r2SCAN meta-GGA run on Zr9Ru (space group P4/m) finished: density = 6.95 g/cm³, energy above competing phases = 52 meV/atom, cohesive energy = 5.84 eV/atom, states at Fermi level = 1.27 per eV per atom
DFT (PBEsol) run on Hf6Os5Hg (space group No. 123) finished: bulk modulus = 206 GPa
DFT (PBEsol) run on ZnSc8Hf6N15 (space group No. 12) finished: volume = 11.2 Å³ per atom
r2SCAN+rVV10 run on LiZnPSe4(101) (space group No. 82) (remark: perhaps lowered by a distortion) finished: surface energy = 0.50 J/m²
r2SCAN meta-GGA run on CuAlGeSe4 (space group I-4) finished: shear modulus = 28 GPa, Young's modulus = 70 GPa
Eliashberg theory (on r2SCAN's linear response, with PBEsol's spin-orbit correction) run on LuSn3 (space group No. 63), spin-orbit: if heavy finished: superconducting temperature by isotropic Eliashberg theory = 0.2 K, superconducting temperature by anisotropic Eliashberg theory in r2SCAN, with any correction for spin-orbit coupling = 0.2 K, electron-phonon coupling λ = 0.40, logarithmic mean energy of the phonons that couple in r2SCAN, with any correction for spin-orbit coupling = 10.9 meV, Sommerfeld coefficient γ in r2SCAN, with any correction for spin-orbit coupling = 4.67 mJ/(mol K²), London penetration depth without defects in r2SCAN, with any correction for spin-orbit coupling = 49 nm
r2SCAN+rVV10 run on ZnBe4Te5 (space group No. 82) finished: energy of formation = -0.47 eV per atom
HSE06 hybrid DFT run on AuGaO2 (space group No. 194) finished: calculated band gap = 1.07 eV
r2SCANh run on RbKHg2Sb2Te5Se (space group No. 31) finished: volume = 38.5 Å³ per atom
PBEsol+U run on BaCo(SO4)2 (space group P-3) finished: highest vibration at Γ, without the longitudinal shift = 1142 cm⁻¹, frequency of the strongest infrared line = 1079 cm⁻¹, share of the strongest infrared line in the strength of all = 28 %, strength of the strongest infrared line = 2147 km/mol per formula unit, strength per volume of all the infrared lines = 47.31 km/mol per Å³
r2SCAN+rVV10, without spin-orbit coupling, at 300 K run on Cs2Pd3PtSe6 (space group R-3m) finished: density-of-states mass of the electrons = 1.96 mₑ, density-of-states mass of the holes = 11.65 mₑ
Meep, on r2SCAN run on YBr2 (space group No. 139), gap: HSE06, wavelength: 193, period: 100, width: 30, height: 150 finished: wire-grid extinction ratio at 193 nm = 38.9 dB, wire-grid transmittance at 193 nm = 18 %
r2SCAN+rVV10 run on Nb2PdTe6 (space group No. 162) finished: volume = 27.8 Å³ per atom
HSEsol run on pyrochlore Sn2Ta2O7 finished: calculated least direct gap = 2.42 eV, calculated band gap with spin-orbit coupling = 2.25 eV, density = 8.05 g/cm³, energy above competing phases = 136 meV/atom [lab value: density = 8.33 g/cm³ (sukulaite, synthetic)]
r2SCAN meta-GGA run on Ag3Sb3Te2 (space group No. 123) finished: energy of formation = 0.10 eV per atom
Meep, on r2SCAN run on Ba2SrOs3Ir3B6 (space group No. 119) finished: wire-grid extinction ratio at 248 nm = 55.2 dB, wire-grid transmittance at 248 nm = 41 %